Simulation summary

## monoclinic GaYBaS4 (P21/m, No. 11)
r2SCAN+rVV10 results
ΔEf: -1.90 eV/atom

## rhombohedral GaZn2Pd4Ca (R-3m, No. 166)
DFT-r2SCAN results
N_3d(EF) of Ca in states/(eV·Ca atom): 0.33
N_4d(EF) of Pd in states/(eV·Pd atom): 0.23
N_3d(EF) of Zn in states/(eV·Zn atom): 0.010
N_4s(EF) of Ga in states/(eV·Ga atom): 0.15
N_4p(EF) of Ga in states/(eV·Ga atom): 0.53

## tetragonal MgBaO2 (P4/nmm, No. 129)
DFT-r2SCAN results
CBM effective mass: 0.53 m0

## orthorhombic Zn5AgCa6 (Cmmm, No. 65)
DFT-r2SCAN results
ΔEf: -0.23 eV/atom

## cubic Mn4Be3Si3O12Se (P-43n, No. 218)
r2SCAN+U results
cell volume per atom: 12.7 Å³/atom

## tetragonal UPtBa2S6 (I4/m, No. 87)
r2SCAN+rVV10 results
me* (DOS): 23 m0
conduction-band effective DOS at 300 K: 2.7e+21 cm^-3
splitting between the lowest and second-lowest conduction bands: 0.12 eV
mh: 1.4 m0
effective hole mass for density of states calculations: 7.9 m0
300 K effective density of valence-band states NV: 5.6e+20 cm^-3

## monoclinic Sc2K2TeS6 (C2/m, No. 12)
r2SCAN+rVV10 shifted to the HSE06 gap results
refractive index at 589 nm normal to the ab plane: 2.52
RI at 589 nm (along a): 3.03
refractive index nb at 589 nm: 3.04

## phenakite-type Be2GeO4
DFT-r2SCAN results
E(VB) − E(VB−1): 0.00 eV